* Na3TlFe2O6 (C2/m): r2SCAN+U net magnetization 0.00 μB per atom
* Rb2LiGaF6 (rubidium lithium gallium fluoride) (Fm-3m, #225): DFT-r2SCAN net magnetization 0.00 μB per atom
* NdNiRu intermetallic (Imma, #74): DFT-r2SCAN (remark: 4f moments left out; the magnetic order is undecided) net magnetization 0.06 μB per atom
* NaCu3Sb2 (sodium copper antimonide) (R-3m, #166): DFT-r2SCAN net magnetization 0.00 μB per atom
* ScSbO4 (Cmmm, #65): DFT-r2SCAN net magnetization 0.00 μB per atom
* Ta3Al intermetallic (Pm-3n, #223): DFT-r2SCAN net magnetization 0.00 μB per atom
* Bi2SbTe3 (P-3m1, #164): rev-vdW-DF2 net magnetization 0.00 μB per atom
* β-Mg3As2: DFT-r2SCAN net magnetization 0.00 μB per atom
* W5N6 (tungsten nitride) (P6_3/mcm, #193): OFR2 net magnetization 0.00 μB per atom
* ZnTiN2 (zinc titanium nitride) (I-42d, #122): DFT-r2SCAN net magnetization 0.00 μB per atom
* Ag4In3Sb(SeO4)8 (C2/m, #12): r2SCANh net magnetization 0.00 μB per atom
* monoclinic LiYO2: DFT-r2SCAN net magnetization 0.00 μB per atom
* Ag6GeO4(SeO4) (I41/amd): DFT-r2SCAN net magnetization 0.00 μB per atom
* Tb16ZnP15 (terbium zinc phosphide) (Im-3m, #229): DFT-r2SCAN (remark: 4f moments left out; the magnetic order is undecided) net magnetization 0.06 μB per atom
* Ca3Mn2O7 (calcium manganese oxide) (Cmc2_1, #36): DFT-r2SCAN net magnetization 0.00 μB per atom
* Ti3N2 (titanium nitride) (Immm, #71): DFT-r2SCAN net magnetization 0.00 μB per atom
* HgBiSb (P3m1): r2SCAN+rVV10 net magnetization 0.00 μB per atom
* B2 RhAl (Pm-3m): DFT-r2SCAN net magnetization 0.00 μB per atom
* LaSc5Rh4 intermetallic (P4/mmm, #123): r2SCAN+rVV10 net magnetization 0.00 μB per atom
* CsErZnTe3 (Cmcm): DFT-HSE06 (remark: 4f moments left out) net magnetization 0.00 μB per atom
* Fe2Al (P-3m1): DFT-r2SCAN net magnetization 1.60 μB per atom
* Hf7RuO16 (hafnium ruthenium oxide) (Fm-3m, #225): r2SCAN0 net magnetization 0.00 μB per atom
* Hf3Si (hafnium silicide) (P4_2/n, #86): DFT-r2SCAN net magnetization 0.00 μB per atom
* Ba2LuAuO4 (barium lutetium gold oxide) (P4/mmm, #123): DFT-r2SCAN net magnetization 0.00 μB per atom
* Li2GeTe3 (Imm2): r2SCAN+rVV10 net magnetization 0.00 μB per atom
* K2CuSb (Cmcm): DFT-r2SCAN net magnetization 0.00 μB per atom
* Ba2Ga2O5 (barium gallium oxide) (Pbca, #61): DFT-r2SCAN net magnetization 0.00 μB per atom
* Pd16O (I-43m): DFT-r2SCAN (remark: the magnetic order is undecided) net magnetization 0.15 μB per atom
* YB2C2 (P4/mbm, #127): DFT-PBEsol net magnetization 0.00 μB per atom
* Al2IrO6 (P42/mnm): r2SCAN+rVV10 net magnetization 0.00 μB per atom
* Y3Zr2N4 (yttrium zirconium nitride) (P-3m1, #164): r2SCAN+rVV10 net magnetization 0.00 μB per atom
* η-Ti4Cu2O: DFT-r2SCAN (remark: the magnetic order is undecided) net magnetization 0.32 μB per atom